DD-PBE0 on HSE06 geometries predicts that a defect pair of substitutional carbon on the nitrogen site and substitutional carbon on the nitrogen site in BN (No. 216) (charge +1, spin 1/2, about C2v symmetry, nucleus: B with 2 N at 1.51 Å and 2 C at 1.59 Å, 1.59 Å from the atom with the most spin) has an isotropic ¹¹B hyperfine coupling a of -7.33 MHz, an axial ¹¹B hyperfine coupling b (A∥ = a + 2b) of -1.94 MHz, a quadrupole coupling eQVzz/h of ¹¹B of 0.87 MHz and a net spin on the atom (in its Voronoi cell) of -0.015 electrons. r2SCAN+rVV10 gives the etch step *SH + *SH → *S + H2S(g) (H2S forming from SH and a neighbouring SH; once the site has reacted with 2 HF) on bare cubic zinc-blende ZnS(110) (1.22 nm² supercell) (remark: the initial surface has a lower form; the initial surface may have a lower form) a zero-point correction to the reaction energy (to the separated products) of -0.08 eV. rev-vdW-DF2//r2SCAN+rVV10 predicts that the removal of one surface atom as CH4(g) on 4H-SiC(0001), with one H on each top Si atom, after adsorbing 12.2 H per nm² (0.98 nm² cell) (remark: not checked against measurements; a rebuilt layer, which a real surface needn't reach; an upper bound; on the hexagonally stacked one of this polytype's two terraces) has a removal energy (at the easiest site found, with any ligands taken from the surface) of 1.61 eV. r2SCAN+rVV10 with HSE06 band edges gives substitutional silver on the germanium site in Ge$_{4}$Se$_{3}$S (No. 2) (ordered alloy, 2i site coordinated by 1 S and 2 Se, mean distance 2.53 Å) (remark: less sure for a partly filled d or f shell; a charge may not be stable; a lower state may be missing; this method missed its lab check) a transition level above valence band (-1/-3) of 1.39 eV and a transition level below conduction band (-1/-3) of 0.07 eV. LAK on r2SCAN geometries gives an O atom (bonded to 2 Ga and 2 Zn; to 2 Ga and 1 Zn without the defect; 2.93 Å from the defect) at an O vacancy holding one H (charge +1; as H on metal; the missing O was bonded to 1 Ga and 2 Zn; nearest metals Zn at 1.6 Å, Zn at 1.9 Å, Ga at 2.8 Å, Ga at 3.2 Å and Ga at 3.4 Å) in amorphous Ga-Zn oxide (Ga:Zn = 1:1) (remark: such values missed their lab check; a learned potential made the glass; includes a lasting rearrangement of the glass; the sign means little, as η is near 1) a quadrupole coupling C_Q of ¹⁷O of -3.13 MHz. PBEsol ΔSCF on r2SCAN+rVV10 geometries predicts that an F atom (bonded to Hf of the surface; accepting an H bond from N; one of 2 alike) of reacted ClF3 (split into ClF (with no bond to the surface) and 2 × F (on Hf)) on aminated m-HfO$_{2}$(001) surface with bridging NH$_{2}$ and bridging OH coverages of 3.8 and 3.8 nm⁻², respectively (surface coverage 0.95 nm⁻²) (remark: not checked against measurements; the surface is metastable, as it has a lower form; other products may be lower) has a core-level F 1s binding-energy shift (relative to F bonded to Cl in gaseous ClF3, a mean over 3 such atoms) of -5.08 eV. r2SCAN meta-GGA predicts that an In atom (with a share of the trapped electrons; neighbours O at 2.11, 2.18, 2.21 and 2.37 Å; nearest metal In at 2.88 Å; 5.15 Å from the defect) at interstitial H (charge -1; as a hydroxyl; nearest metals Zn at 2.4 Å, Zn at 2.6 Å, Ga at 2.7 Å, In at 2.7 Å and In at 3.0 Å) in amorphous indium gallium zinc oxide with an atomic ratio of In:Ga:Zn = 3:2:1 (remark: not checked against measurements; a learned potential made the glass; metals trap two of the electrons, and in HSE06 such forms are almost never as stable as charge +1; includes a lasting rearrangement of the glass; without the cell's charged background, about 0.2 eV higher per unit of positive charge; with the core hole its sign may differ) has an initial-state In 1s binding-energy shift (relative to its element's mean in the defect-free film) of 0.43 eV and an initial-state In 1s binding-energy shift (relative to the same atom without the defect) of 0.14 eV. r2SCAN molecular dynamics gives the recoil ejection of ZrCl from the surface of monoclinic ZrO$_{2}$(-111), starting from the bare surface, with 2 Cl put in place of O at 3.0 per nm² (collective outward-normal kick to ZrCl including bridging ligands, 4 Zr-O, 1 Zr-Cl and 1 Cl-Zr surface bonds, Zr 2.35 Å below the highest atom, 1.33 nm² cell, 0 K) (remark: not checked against measurements; it probably has to squeeze past another atom; the threshold for a recoil of one of its atoms alone could be quite different) a threshold recoil energy (at which the Zr leaves as ZrClO2) of 21.3 eV. optB88-vdW//rev-vdW-DF2 predicts that the reaction 1/2 [ScCl3]2(g) + 5/6 Si3H8(g) → ScSi(s) + 3/2 SiCl2(g) + 10/3 H2(g) (remark: this method missed its lab check, putting depositions too far uphill) has an electronic reaction energy of 3.19 eV, a reaction free energy with each gas at 1 bar (200 °C) of 1.13 eV, a reaction free energy with each gas at 1 bar (300 °C) of 0.75 eV and a reaction free energy with each gas at 1 bar (400 °C) of 0.36 eV. r2SCAN meta-GGA predicts that an O vacancy near the interface of monoclinic HfO2(001) on amorphous SiO2 (0.5 Å into the monoclinic HfO2 from interface 2, total charge 0, reaction: the O vacancy + H2 → 2 H on its cations) (remark: one path at one site in one model; the start is hardly a minimum; only H's modes are counted, with one too many at the saddle; not checked against measurements) has a zero-point correction to the forward barrier (with hydrogen) of 0.018 eV, a zero-point correction to the forward barrier (with deuterium) of 0.013 eV, a zero-point correction to the reverse barrier (with hydrogen) of 0.077 eV, a zero-point correction to the reverse barrier (with deuterium) of 0.054 eV, a zero-point correction to the reaction energy (with hydrogen) of -0.059 eV and a zero-point correction to the reaction energy (with deuterium) of -0.042 eV. r2SCAN+rVV10 gives a slab model of the monoclinic Hf$_{0.5}$Zr$_{0.5}$O$_{2}$ (001) surface (P21/c, free-standing, 6 cation layers) (planes alternating Hf and Zr, 2×1 in-plane supercell, unpassivated, 2 Sc substituting Hf plus 1 O vacancy per 53 Å² surface cell, dopants in the second cation layer from the lower-vacuum-level face of the undoped film) (remark: not checked against measurements) a mean change on doping in the bond vectors of cation layer 1 (counted from the face with the higher vacuum level before doping) of 0.02 Å, a mean change on doping in the bond vectors of cation layer 2 (counted from the face with the higher vacuum level before doping) of 0.03 Å, a mean change on doping in the bond vectors of cation layer 3 (counted from the face with the higher vacuum level before doping) of 0.05 Å, a mean change on doping in the bond vectors of cation layer 4 (counted from the face with the higher vacuum level before doping) of 0.12 Å, a mean change on doping in the bond vectors of cation layer 5 (counted from the face with the higher vacuum level before doping) of 0.43 Å and a mean change on doping in the bond vectors of cation layer 6 (counted from the face with the higher vacuum level before doping) of 0.75 Å. r2SCAN+rVV10 predicts that a (110)-oriented SrTiO$_{3}$/SrZrO$_{3}$ perovskite superlattice (alternating 2 and 2 cation planes, zero stress, space group Pc) (remark: not checked against measurements) has a largest displacement of O from its ideal site of 0.44 Å.